| formula | symmetry | system | theory | remark | result |
|---|---|---|---|---|---|
| hexagonal NbSi2 (niobium disilicide) | P6_222 | substitutional Rh impurity at the Nb site, element-rich limits at μ_i = μ_i(pure element) or where a vacancy formation energy reaches zero, other compounds neglected | optB86b-vdW on r²SCAN geometries | not checked against measurements | dissolution energy of Rh from bulk Rh (Nb-rich) 0.97 eV; dissolution energy of Rh from bulk Rh (Si-rich) -0.62 eV |
| amorphous HfO2 with 6.7 OH per nm² | - | surface Hf atom (bonded to 5 O; 3.1 Å below the adsorbate-free surface's top heavy atom) beside reacted SiH2 (turned into H3OSi (with OH from the slab, on O)), coverage 0.84 per nm² | HSE06 ΔSCF on r²SCAN+rVV10 geometries | its lab check passed, but had no case like this; one small patch, and a learned potential made the glass; its calibration, in a metal, may not carry over; other products may be lower; less sure, as electrons probably drifted into a level that the hole pulls down; less sure for a transition metal in a compound | Hf 4f7/2 binding energy (referenced to the vacuum level of the adsorbate-free surface, calibrated to one measured line) 20.16 eV |
| C on N's site in a stack of amorphous HfO2 between TiN(001) electrodes with 5.2 more O per nm² | - | in the electrode's outer plane at interface 1, at a site bonded to 1 Hf + 5 Ti, 8.6×10¹³ per cm² | PBEsol | one site in one model; only its sign was checked against measurements | electron barrier shift (positive for an increase in effective work function) 0.08 eV |
| zero-bias MIM junction of FE Hf0.5Zr0.5O2(111) (Pca2_1) with Ru(0001) on both sides | - | 6 cation planes thick, ordered alloy, hcp Ru strained to fit the film, abrupt single-domain model, polarization counted from cubic fluorite, with Sn in place of all the outermost cations at its top interface, polarized away from the top interface | PBEsol with a finer k-mesh on r²SCAN+rVV10 geometries | the same calculation in HSE06 missed its lab check; the film became distorted at an interface | electron injection barrier at the electrode from which the polarization points away 2.18 eV; electron SBH at the interface on the head side of the polarization vector 1.81 eV; p-type SBH (polarization away from the interface) 1.78 eV; hole SBH at the interface on the head side of the polarization vector 2.15 eV |
| bilayer of GaSe-type GaInS2 (S-Ga-In-S from the bottom) on PtSe2 in AbC AccA stacking | - | site order bottom to top, uppercase = anion, coherently strained layers | rev-vdW-DF2 | not checked against measurements | electrostatic potential step Δφ across the slab (vacuum above minus below) -210.6 mV; ω_shear (rigid layers) 16.2 cm-1; interlayer breathing frequency ω_LB in the rigid-layer model 25.5 cm-1 |
| excess helium atom in a-Ti37Al27C36 | - | average over simulation cells, zero-point energy not included | RPBE on rescaled r²SCAN geometries | not checked against measurements; a site's energy may be too low, if the glass itself settled; a cell of the glass isn't fully settled; a most stable site has a host atom moved to another place, and a lower one may have been missed; a learned potential made the glass | solution energy at the most stable site per atom, from He gas 1.54 eV |
| amorphous ZrO2 on amorphous Al2O3 | - | O atom (bonded to 1 H at 0.98 Å and 2 Zr at 2.21 to 2.31 Å; bonded to the added H; 5.4 Å into the amorphous ZrO2 from the interface) at interstitial H (charge +1; 5.1 Å into the amorphous ZrO2 from the interface) in a stack | r²SCAN ΔSCF on HSE06 geometries | atoms' shifts narrowly missed their lab check; one small model of the interface; includes a wider rearrangement of the stack | change in the same atom's O 1s binding energy on introducing the defect 1.69 eV |
| reaction Rh(acac)(cod)* → Rh(cyclo[CCH2CH2CHCHCH2CH2CH])(acac)* + H* on Rh(211) precovered with 11.2 B per nm² | - | 1.78 nm² cell, acac: acetylacetonate, cod: 1,5-cyclooctadiene | r²SCAN+rVV10//rev-vdW-DF2 | the same calculation in rev-vdW-DF2 missed its lab check on clean surfaces' barriers; the clean surface was searched harder than the layer; the slab's lower magnetic state isn't used; it binds differently on the clean surface | E_TS(covered) − E_TS(clean), both relative to the gas phase 0.88 eV |
| amorphous In-Ga-Zn oxide (In:Ga:Zn = 1:2:1) | - | In atom (neighbours O at 2.07, 2.08, 2.08, 2.10 and 2.63 Å; nearest metal Ga at 2.97 Å; 2.81 Å from the defect) at interstitial H (charge +1; as a hydroxyl; nearest metals Ga at 2.3 Å, Ga at 2.4 Å, In at 2.8 Å, Ga at 2.9 Å and In at 3.0 Å) | LAK ΔSCF on r²SCAN geometries | not checked against measurements; a learned potential made the glass; includes a lasting rearrangement of the glass; without the cell's charged background, about 0.2 eV higher per unit of positive charge | In 3d core-level binding energy shift relative to the In average in the defect-free film 0.52 eV |
| AlP (F-43m) with Be replacing 3.12% of the Al atoms (7.6×10²⁰ cm⁻³) | - | neutral dopants in a periodic supercell, undoped r2SCAN lattice parameters, without SOC | HSE06 on r²SCAN geometries | not checked against measurements | change in VBM energy due to doping, with the host atom cores as reference 0.118 eV; unfolded spectral weight of the valence band maximum 98 %; Be character at the top of the valence band 1.0 %; CBM shift upon doping, with host-core alignment 0.077 eV; Bloch character retained by the conduction band edge 100 %; CBM weight on Be 0.8 % |
| hafnon (hafnium(IV) silicate) | - | substitutional Sc impurity at the Hf site, net spin moment: 1 μB for charge 0, 0 μB for charge -1 | HSE06 | the same atoms are lower as another defect; from an extrapolated curve; such barriers missed their lab check, and real ones can be far lower | E_b,p (classical, CC diagram, q = -1 before capture) 0.10 eV; hole capture barrier from Marcus theory (initial charge state -1) 0.13 eV |
| elementary step Al(C2H5)Cl* → Al(C2H5)* + Cl* on the Al/Cu-terminated η2-CuAl(001) surface, with cell axes ordered b < c < a | - | - | RPBE//rev-vdW-DF2 | this method puts whole depositions too far uphill | ΔE of reaction with adsorbates at infinite separation -0.05 eV |
| 4H-carborundum | - | C on the Si site complexed with Si on the C site, 4H polytype, charge +1, spin 1/2, on the hexagonal site of C and the quasi-cubic site of Si, about Cs symmetry, nucleus: Si with 4 C at 1.88 to 1.90 Å, 4.84 Å from the atom with the most spin, mean of 2 alike | PBEsol on HSE06 geometries | rough, as it's sensitive to the k-mesh; the isotropic part lacks core polarization | isotropic ²⁹Si hyperfine parameter A_iso 2.83 MHz; silicon-29 dipolar hyperfine coupling constant (A∥ − A_iso)/2 -3.92 MHz |
| V_O defect in the interface region of SiO2 on Si(110) | - | 0.7 Å into the amorphous SiO2 from interface 1, total charge 0, reaction: Si-Si + H2 → Si-H + H-Si | HISS | one path at one site in one model; may include a change elsewhere in the stack; not checked against measurements | forward barrier height 1.57 eV; barrier height for the reverse reaction 2.75 eV; energy of the final state relative to the initial state -1.17 eV |
| amorphous indium gallium zinc oxide with an atomic ratio of In:Ga:Zn = 2:1:3 | - | In atom (bonded to 5 O; 3.80 Å from the defect) at an O vacancy holding one H (charge -1; as H on metal; the missing O was bonded to 1 In and 3 Zn; nearest metals In at 1.6 Å, Zn at 2.0 Å, Zn at 2.0 Å, Zn at 2.2 Å and Zn at 3.1 Å) | LAK on r²SCAN geometries | such values missed their lab check, which had only other elements; a learned potential made the glass; it may ionize in a larger cell; metals trap two of the electrons, and in HSE06 such forms are almost never as stable as charge +1 | ¹¹⁵In nuclear quadrupole coupling constant (C_Q) -224 MHz |
| IrSi | Pnma | Pd on Ir's site | r2SCAN | not checked against measurements | dissolution energy of Pd with elemental bulk Pd and Ir as reference states -0.02 eV |
| SiO2(101) (α-cristobalite, 4.9 single silanols/nm²) | - | band of the rock of CH3 bonded to Al (mixed with the motion of the slab's own bonds; 3 modes per cell) at the reacting site after the step O-SiMe3* + AlMe3 → O-AlMe2* + SiMe4 (earlier: SiMe3(NMe2) binds at O-H and loses NMe2 as HNMe2), 1.6 nm² per periodic cell | PBEsol | such values missed their lab check in r2SCAN+rVV10; the product may have lower forms; less sure, as it couples to atoms that were held | intensity-weighted ⟨ν̃_harm⟩ 597 cm-1 |
| gaseous Ru(CO)(tBu-dad)⁻ | - | doublet, anion of: carbonyl(1,4-di-tert-butyl-1,4-diazabutadiene)ruthenium | ωB97X-D3(BJ) | - | net atomic charge of ruthenium in the Hirshfeld scheme 0.22 e; q_Hirshfeld(CO) -0.39 e; Hirshfeld charge on the 1,4-di-tert-butyl-1,4-diazabutadiene ligand -0.83 e; Ru Hirshfeld spin population 0.86; spin population (Hirshfeld) of coordinated CO -0.04; Hirshfeld spin population on the 1,4-di-tert-butyl-1,4-diazabutadiene ligand 0.18 |
| surface reaction Hf(N(CH3)2)4(NH2)* → Hf(N(CH3)2)4* + NH2* on HfN(100) with mixed Hf/N termination | - | - | harmonic transition-state theory on optB88-vdW//rev-vdW-DF2 | the same calculation in rev-vdW-DF2 missed its lab check on barriers | log10 of the rate constant of the forward reaction in s⁻¹ at 200 °C 2.6; log10 of the rate constant of the forward reaction in s⁻¹ at 300 °C 4.5; log10 of the rate constant of the forward reaction in s⁻¹ at 400 °C 5.8; log₁₀(k_−1/s⁻¹), reverse step, per site with θ = 1 for each reacting adsorbate, T = 300 °C 9.1 |
| BaTiO3 perovskite, 4 Ba replaced by K and 4 Ti replaced by Ta, 8 formula units | - | unstressed Cc phase, one quasi-random configuration, a ≤ b ≤ c in the pseudocubic frame | PBEsol | not checked against measurements; the cell is polar, so this may be a frozen ferroelectric's response; includes local shifts around the defects | ionic polarization calculated from formal charges 12.3 μC/cm² |
| one Se atom on free-standing monolayer 1H-MoS2 lacking two S atoms, one from each face and as near each other as possible | - | at the TS for diffusion through the layer | RPBE-D3(0) on r²SCAN+rVV10 geometries | bonds of the sheet break open | total spin moment M_s 2 μB |
| missing In atom near the interface of amorphous HfO2 with amorphous In2O3 | - | within non-crystalline In2O3, 3.0 Å from interface no. 1 | HISS | one site in one model; one charge is only metastable; the glass itself may hold the carrier; includes a wider rearrangement of the stack; the same calculation in HSE06 missed its lab check | (-1/-2) charge transition level above the VBM of amorphous In2O3 3.12 eV |
| Ge(110), with one H on each top Ge atom | - | etch step Cl2(g) → Cl (on a further Ge) + Cl (on the site's own Ge and its neighbour Ge), with the surface's Ge-Ge and Ge-Ge parted (the first reaction of Cl2 near the Ge-Ge back bond of (*Ge)(*GeH)2GeCl), 1.36 nm² cell | transition-state theory on rev-vdW-DF2//r²SCAN+rVV10 | r2SCAN+rVV10 missed its lab check on barriers; another bond may react more easily | log10 of the rate in s⁻¹ at which a free site reacts over the barrier with the gas at 1 Torr, 25 °C -0.6; log10 of the rate in s⁻¹ at which a free site reacts over the barrier with the gas at 1 Torr, 250 °C 0.8; log10 of the rate in s⁻¹ at which a free site reacts over the barrier with the gas at 1 Torr, 600 °C 1.7; log10 of the rate constant (s⁻¹) from the adsorbed state at 25 °C 5.3; log10 of the rate constant (s⁻¹) from the adsorbed state at 250 °C 8.4; log10 of the rate constant (s⁻¹) from the adsorbed state at 600 °C 10.0 |
| HfZrO4 | Pc | Ga on Hf's site next to N on O's site, polar orthorhombic phase, Hf and Zr in alternate (001) planes, charge -1, spin 1/2, on the O site with 2 Hf and 1 Zr at a mean 2.11 Å, about C1 symmetry, nucleus: O with 2 Hf at 2.03 to 2.16 Å and 1 Zr at 2.16 Å, 2.68 Å from the atom with the most spin | HSE06 | this charge is never the stable one | ¹⁷O isotropic hyperfine coupling constant -15.5 MHz; ¹⁷O anisotropic hfi parameter (A∥ − a)/2 -7.49 MHz; ¹⁷O quadrupole coupling constant 1.60 MHz; EFG asymmetry parameter η 0.51; spin density integrated over the atom's Voronoi cell 0.043 electrons; net s-electron spin within the atom's projector augmented-wave sphere 0.002 electrons |